Computed values

At the DFT-PBEsol level, the (100) surface of La3GeN (space group P4/mbm) (3.5 Å film) shows a surface energy of 0.96 J/m2. At the DFT-HSE06 level, monoclinic Sc-Fe compound Sc<sub>5</sub>Fe(100) (space group C2/m) (10.2 Å thin film) (remark: doubtful: it includes the strain energy of another functional's geometry) shows a surface energy of 1.10 J/m2. At the SevenNet-0 (machine-learned potential) level, orthorhombic Sr-Mg-Pd compound SrMg<sub>5</sub>Pd<sub>2</sub>(010) (space group Immm) (12.2 Å thin film) shows a surface energy of 0.53 J/m2. At the PET-OMat-S (machine-learned potential) level, the (100) facet of monoclinic Sr<sub>3</sub>Cr<sub>2</sub>O<sub>8</sub> (strontium chromium oxide) (space group C2) (8.6 Å thin film) shows a surface energy of 0.43 J/m2.